{"formula": "La- and Ta-codoped o-HfO2 (Pca2₁), La at 6.25% and Ta at 6.25% of the cation sublattice", "case": "(001) thin film, 0% epitaxial strain, one Hf28La2Ta2O64 SQS supercell, lowest unconstrained path found for ferroelectric switching of 32 f.u.", "xc": "LDA", "remark": "not checked against measurements", "ferroelectric switching barrier [meV per formula unit]": 39.0}
{"formula": "CH3CH2CH2C on Co/Si-terminated CoSi2(110)", "xc": "r2SCAN+rVV10//rev-vdW-DF2", "remark": "the same calculation in rev-vdW-DF2 missed its lab check", "ΔEf [CH4(g)/H2(g) reference] [eV]": 2.91}
{"formula": "the gas-phase ligand exchange Pt(CH3)F5 + Al(CH3)3 → Pt(CH3)2F4 + Al(CH3)2F", "xc": "transition-state theory with Eckart tunneling on ωB97M-V//ωB97X-D3(BJ)", "remark": "not checked against measurements; in ωB97M-V at 300 °C it's limited by collisions, so only an upper bound; a species has a lower, rearranged form; a lower saddle may exist; needs a change of spin, so may be far slower; overstated, as the saddle lies below the reactants; the pair may be trapped as a complex; a path in another spin may be far faster; strong spin-orbit coupling is left out; a species is a high-lying triplet, not what would really form", "log10 of the HPL rate coefficient (cm³ molecule⁻¹ s⁻¹) on the triplet PES at 100 °C": -9.5, "log10 of the HPL rate coefficient (cm³ molecule⁻¹ s⁻¹) on the triplet PES at 200 °C": -9.5, "log10 of the HPL rate coefficient (cm³ molecule⁻¹ s⁻¹) on the triplet PES at 300 °C": -9.4, "log10 of the HPL rate coefficient (cm³ molecule⁻¹ s⁻¹) on the triplet PES at 400 °C": -9.4}
{"formula": "one Br atom on freestanding graphene with a single-ring hole passivated by 6 H atoms, one on each rim atom", "case": "at the top of the permeation barrier", "xc": "RPBE-D3(0) on r2SCAN+rVV10 geometries", "remark": "the spin state depends on the k-mesh", "net spin moment [Bohr magnetons]": 0.80}
{"formula": "HfO2", "sg": "#29", "case": "Sc–Zr defect pair (Sc_Hf–Zr_Hf), charge 0, spin 1/2, about C1 symmetry, nucleus: O with 3 Hf at 2.04 to 2.16 Å, 2.74 Å from the atom with the most spin", "xc": "HSE06", "remark": "the electron may be partly the host's own", "atomic p spin population ρp (PAW sphere) [electrons]": 0.024}
{"formula": "freestanding ZrO2 membrane with (001) faces and 6 cation layers, derived from the antipolar orthorhombic Pbca polymorph", "case": "Miller indices on a 10.1 × 5.3 × 5.1 Å lattice, bare, 1 Ti dopant(s) on Zr sites per 53 Å², dopants in the central layers of the film", "xc": "r2SCAN+rVV10", "remark": "not checked against measurements; the k-mesh can miss a band edge", "E_vac − E_VBM at the surface with the higher E_vac [eV]": 6.98, "IE (lower-E_vac face) [eV]": 6.95, "electron affinity (EA) at the higher-vacuum-level face [eV]": 3.83, "EA (lower-vacuum-level face) [eV]": 3.80, "computed energy band gap (counting any surface states) [eV]": 3.15}
{"formula": "indium adatom on platinum (100)", "xc": "RPBE", "remark": "the same calculation in r2SCAN+rVV10 missed its lab check on barriers", "Ea for hopping along the fast-diffusion direction [eV]": 0.484, "exchange diffusion barrier with a surface atom [eV]": 0.553}
{"formula": "amorphous SiO2 with 4.1 OH per nm²", "case": "band of the symmetric C-H stretch of CH3 bonded to C (2 modes per cell) at the reacting site after the step O-H* + SiMe3(NEt2) → O-SiMe2(NEt2)* + CH4, 1.5 nm² cell", "xc": "PBEsol", "remark": "one small patch, and a learned potential made the glass; the product may have lower forms", "average interatomic distance in the bonds that stretch [Å]": 1.103}
{"formula": "Ni2Si", "sg": "Pnma", "case": "P trapped at a vacancy of Ni, the lowest of the inequivalent Ni sites, P next to 8 Ni, one Si atom moved from its own site to a site of Ni", "xc": "RPBE on rescaled r2SCAN geometries", "remark": "not checked against measurements; the lowest interstitial has a host atom off its site, which may take a high barrier to reach; in the undisturbed crystal it would dissolve less, bind to vacancies more strongly and perhaps move faster; includes the vacancy's move to another kind of site", "Eb of interstitial P to the vacancy (no ZPE, Eb > 0 for attraction) [eV]": 2.19, "vacancy trap binding energy for the phosphorus interstitial (attraction positive, r2SCAN ZPVE included) [eV]": 2.20}
{"formula": "amorphous indium zinc oxide with an atomic In:Zn ratio of 1:5", "case": "Zn atom (bonded to 4 O at 1.89 to 2.09 Å), quenched sample no. 5, free of defects", "xc": "r²SCAN", "remark": "such values missed their lab check; a learned potential made the glass", "⁶⁷Zn quadrupole coupling constant (C_Q) [MHz]": -21.6, "EFG tensor asymmetry": 0.73}
{"formula": "clean Ir(111)", "case": "ordered monolayer of the phosphonic acid C10H6F17O3P (R-PO(OH)2 → RPO3H* + ½ H2, R = 1H,1H,2H,2H-perfluorodecyl), areal density 2.62 nm⁻², 1-molecule supercell", "xc": "rev-vdW-DF2", "remark": "not checked against measurements; a thicker slab probably binds a little more strongly", "reaction energy per molecule relative to the uncoated surface and gas-phase molecules (negative = favorable) [eV]": -1.65, "area-normalized reaction energy with respect to the uncoated substrate and the vapor (negative values favorable) [eV/nm²]": -4.3}
{"formula": "Gd,Si-codoped t-Hf0.5Zr0.5O2 (P42/nmc) with 12.5% Gd and 6.25% Si on the cation sublattice and 3.12% of O sites vacant for charge compensation", "case": "0 GPa, Hf13Zr13Gd4Si2O62 quasirandom supercell, single configuration", "xc": "r2SCAN+rVV10", "remark": "the tetragonal cell is distorted, and is tetragonal only on average", "average first-shell bond length of Si [Å]": 1.659}
{"formula": "initially bare Si0.5Ge0.5(100)-p(2×2) with buckled dimers after adsorption of 4.9 Cl per nm²", "case": "reaction HCl(g) → Cl(surface) + 1/2 H2(g), surface area of 1.23 nm² per cell", "xc": "r2SCAN+rVV10", "remark": "this method missed its lab check on metals; one random arrangement of the alloy", "mean reaction energy between zero coverage and this coverage [eV]": -1.58}
{"formula": "*Al(CH3)3Cl → *Al(CH3)3 + *Cl on Ni2Al3(10-11) (Al-terminated)", "xc": "optB88-vdW//rev-vdW-DF2", "remark": "this method puts whole depositions too far uphill", "reaction energy for separately adsorbed reactants and products [eV]": -0.26}
{"formula": "monoclinic ZrO2", "sg": "P21/c", "case": "C on O's site next to Nb on Zr's site, charge -2, spin 1/2, on the O site with 4 Zr at a mean 2.21 Å, about C1 symmetry, nucleus: O with 3 Zr at 2.13 to 2.17 Å and 1 Nb at 2.33 Å, 2.33 Å from the atom with the most spin", "xc": "r2SCAN on HSE06 geometries", "remark": "in a test radical the isotropic part was over 25% off the all-electron value", "isotropic part of the ¹⁷O hyperfine tensor [MHz]": -4.14, "anisotropic ¹⁷O hyperfine coupling constant b (A∥ = a + 2b) [MHz]": -1.77}
{"formula": "interstitial O in amorphous In-Zn oxide (In:Zn = 1:3)", "case": "at a site where it rests at charge 0 as a peroxide ion, with O bonded to Zn at 1.98 Å, Zn at 2.00 Å, and O bonded to Zn at 1.99 Å, In at 2.14 Å, Fermi level at the conduction band minimum, against ½O2", "xc": "DD-PBE0", "remark": "a learned potential made the glass; not checked against measurements, and a related check on crystals missed; one site in one model", "defect formation energy E^f[X^q] for q = 0 [eV]": 0.80}
{"formula": "wurtzite AlN", "case": "S–vacancy defect pair (S_N–V_Al), spin state with total moment 1 μB for defect charge -1 and 0 μB for defect charge -2", "xc": "HSE06", "remark": "such values missed their lab check", "E(q = -1, Req of q = -2) − E(q = -1, Req of q = -1) [eV]": 0.74, "electron–phonon coupling strength (Huang–Rhys factor) in charge state -1, from the geometry of charge state -2": 11, "effective phonon frequency ħΩ for charge state -1 in the -1/-2 configuration coordinate diagram [meV]": 55, "E(q = -2, Req of q = -1) − E(q = -2, Req of q = -2) [eV]": 0.81, "electron–phonon coupling strength (Huang–Rhys factor) in charge state -2, from the geometry of charge state -1": 12, "effective phonon frequency ħΩ for charge state -2 in the -1/-2 configuration coordinate diagram [meV]": 60}
{"formula": "monoclinic Ga2O3", "case": "C–S defect pair (C_O–S_O), charge +1, spin 1/2, on the O site with 3 Ga at a mean 1.91 Å and the O site with 3 Ga at a mean 1.91 Å, about C1 symmetry, nucleus: Ga with 5 O at 1.92 to 2.03 Å, 4.29 Å from the atom with the most spin", "xc": "DD-PBE0 on HSE06 geometries", "remark": "this charge is never the stable one", "nuclear quadrupole coupling constant (NQCC) of gallium-69 [MHz]": 25.8, "Voronoi spin population of the atom [electrons]": 0.014}
{"formula": "Si52N56H16 model of Si-rich a-SiN:H with 13% hydrogen content", "case": "one NH3 molecule, at one cell's bottleneck, in a ring of 10 Si and 6 N atoms, centred 1.33 Å from the nearest atom of the undisturbed glass, closest contact H to H 1.65 Å, at the transition state", "xc": "r2SCAN+rVV10", "remark": "the glass is a bond-switching model; for the intact gas, which may also react with the glass; a lower path may be missing", "ω_harm of the guest (highest mode, fixed host) [cm⁻¹]": 3540, "2nd highest harmonic frequency of the guest (host atoms fixed) [cm⁻¹]": 3510, "ω_harm of the guest (3rd highest mode, fixed host) [cm⁻¹]": 3400, "rigid-host harmonic frequency ω of guest mode 4 (in descending order of frequency) [cm⁻¹]": 1650, "rigid-host harmonic frequency ω of guest mode 5 (in descending order of frequency) [cm⁻¹]": 1570, "rigid-host harmonic frequency ω of guest mode 6 (in descending order of frequency) [cm⁻¹]": 1230}
{"formula": "Si", "sg": "#227", "case": "Be dopant on the Si lattice site at the positive (interstitial) Frank partial, Burgers vector 1/3⟨111⟩, line along ⟨110⟩, fault plane (111), core structure: 5/7 ring, with every atom fourfold, one defect per 15.4 Å of line", "xc": "dielectric-dependent r2SCAN hybrid on r2SCAN geometries", "remark": "the same calculation in r2SCAN missed its lab check", "defect–dislocation binding energy at midgap EF, q = 0 at the core and q = -2 in the bulk, positive for attraction [eV]": 1.24}
{"formula": "S absorbed interstitially just under the Si-terminated (112) surface of WSi2 (tetragonal)", "case": "1.2 S atoms/nm², lowest-energy site 2.15–4.3 Å below the surface", "xc": "rev-vdW-DF2", "remark": "this method missed its lab check on pure metals; metastable, as a structure with a displaced host atom lies over 1 eV lower", "absorption energy (S referenced to gas-phase H2S − H2, negative = exothermic) [eV]": 5.29, "relative energy vs. surface S [eV]": 6.67}
{"formula": "diffusion of the Si self-interstitial along the coincidence interface of tetragonal MoSi2(110) with Si-terminated 3C-SiC(111)", "case": "coincidence-site match of 4:9 surface cells, θ = 0.1°, SiC strain -2%, -2.3%", "xc": "RPBE", "remark": "the same calculation in r2SCAN missed its lab check; an idealized interface", "migration barrier in the easiest direction minus the bulk's, plus the segregation energy [eV]": -2.08}
{"formula": "reaction cyclo[CCCHCHCH]* → CHCHCHCC* on Al/Cu-terminated η2-CuAl(001) (axes b < c < a)", "xc": "harmonic transition-state theory on r2SCAN+rVV10//rev-vdW-DF2", "remark": "the same calculation in rev-vdW-DF2 missed its lab check on barriers; the surface itself rearranges", "common logarithm of the rate constant of the back reaction in s⁻¹ at 300 °C": 9.5}
{"formula": "4H-SiC", "case": "Si–vacancy defect pair (Si_C–V_C), on a hexagonal C lattice site and a quasi-cubic C lattice site, respectively, total spin moment 0 μB in the 0 charge state and 1 μB in the -1 charge state", "xc": "HSE06", "remark": "such values missed their lab check", "E(q = 0, Req of q = -1) − E(q = 0, Req of q = 0) [eV]": 0.53, "electron–phonon coupling strength (Huang–Rhys factor) in charge state 0, from the geometry of charge state -1": 12, "effective phonon frequency ħΩ for charge state 0 in the 0/-1 configuration coordinate diagram [meV]": 39, "E(q = -1, Req of q = 0) − E(q = -1, Req of q = -1) [eV]": 0.50, "electron–phonon coupling strength (Huang–Rhys factor) in charge state -1, from the geometry of charge state 0": 12, "effective phonon frequency ħΩ for charge state -1 in the 0/-1 configuration coordinate diagram [meV]": 38}
{"formula": "fluorinated (-111)-oriented slab of monoclinic ZrO2 with 18.0 × 10¹⁴ fluorine atoms per cm²", "case": "reaction Zr(tfac)3* + F* → Zr vacancy + ZrF(tfac)3(g) (tfac = trifluoroacetylacetonate) at a top Zr atom (originally bonded to 6 F; already out on the surface, 6.4 Å from its lattice site), reconstructed surface, 1.33 nm² cell", "xc": "ωB97M-V//r2SCAN+rVV10", "remark": "not checked against measurements; crowded by its periodic images; includes a rearrangement of the surface; the surface has many rebuilt forms, and lower ones may exist; the surface is metastable, as it has a lower form", "desorption energy of the volatile etch product [eV]": 3.68}
{"formula": "bixbyite In2O3", "case": "N–Zn defect pair (N_O–Zn_In), charge +4, C1 symmetry, local vibrational mode: the 2nd highest of 4 found about its light atoms, mainly a stretch of O-N", "xc": "PBEsol at r2SCAN's lattice", "remark": "its lab check passed, but had no case like this; the defect has a further local mode, which wasn't calculated", "harmonic vibrational wavenumber [cm⁻¹]": 1294}
{"formula": "clean W(110)", "case": "one impact of a neutral 50 eV Ar atom, angle to normal: 55°, impact parameters: 1.28 Å and 1.59 Å (two top-layer W atoms), slab temperature: 0 K, time: at max. force on projectile", "xc": "r²SCAN", "remark": "not checked against measurements; one trajectory, not a mean", "potential energy V (zero for the slab at rest with the projectile far away) [eV]": 13.79}
{"formula": "single Hf atom on free-standing monolayer 1H-WSe2 with a V_WSe6 vacancy complex (one W and its six Se neighbours missing)", "xc": "rev-vdW-DF2 on r2SCAN+rVV10 geometries", "remark": "not checked against measurements; may not be converged; the empty opening is metastable; leaving the opening costs more", "penetration barrier through the sheet from the landing site [eV]": 0.02}
{"formula": "orthorhombic Hf0.5Zr0.5O2(100) film on an amorphous SiO2 substrate", "case": "O atom (bonded to 1 Si at 1.62 Å, 1 Hf at 2.07 Å and 1 Zr at 2.45 Å; 3.1 Å from the defect's centre; 0.1 Å into the orthorhombic Hf0.5Zr0.5O2 from the interface) at an O vacancy with added F (charge -1; 0.7 Å into the orthorhombic Hf0.5Zr0.5O2 from the interface) in a stack", "xc": "PBEsol ΔSCF on HSE06 geometries", "remark": "atoms' shifts narrowly missed their lab check; one small model of the interface; the alloy is an ordered stand-in", "O 1s core-level shift vs. the average line in pristine orthorhombic Hf0.5Zr0.5O2 [eV]": 0.05, "initial-state contribution to the O 1s core-level shift, referenced to the mean line in defect-free orthorhombic Hf0.5Zr0.5O2 [eV]": -0.54, "final-state part of the O 1s CLS vs. the mean line in the interior of defect-free o-Hf0.5Zr0.5O2 [eV]": 0.59}
{"formula": "glassy Zr2Al2O7", "case": "reaction Zr-O + HCl → Zr-Cl + H-O of one molecule with one Zr-O bond, for cleavage of one typical Zr–O bond of length 2.32 Å, Zr center bound to 8 O, departing O bound to 2 Al and 2 Zr, angles at O of 95°, 97° and 107° to the bond", "xc": "rev-vdW-DF2 on r2SCAN+rVV10 geometries", "remark": "the same calculation in r2SCAN+rVV10 missed its lab check on reaction energies; a learned potential made the glass; other bonds change too; the search is unsure in glasses with a metal; the molecule falls apart with no barrier; the attacked bond doesn't fully break", "ΔEr with respect to the isolated gas molecule and the empty glass host (exothermic if < 0) [eV]": 2.08}
{"formula": "adsorbed Ag_2 cluster on the clean (001) surface of C54-type TiSi2", "case": "lowest energy found, reactions with the surface allowed", "xc": "r2SCAN+rVV10", "remark": "this method missed its lab check; may include a change of the surface itself; it reacts with the surface, and a lower structure may well be missing; the thin slab distorts; the surface is metastable, as it has a lower form", "energy gain per atom on clustering of isolated adatoms (positive if clustering is favorable) [eV]": -0.33, "formation energy per atom with respect to bulk metal [eV]": 0.38, "binding energy per atom relative to free atoms (positive = bound) [eV]": 2.79}
{"formula": "gas-phase formation of WH4Cl2 and HCl from WH3Cl3 and H2 by protonolysis", "xc": "ωB97X-D3(BJ)", "d(W–H) of the new bond in the first product [Å]": 1.67, "Mayer bond order (MBO) of the newly formed W–H bond in the first product": 0.90, "q_W (Hirshfeld, product 1) [e]": 0.42, "H-Cl distance (new bond, second product) [Å]": 1.28, "Mayer bond order of the second product's new hydrogen–chlorine bond": 0.99}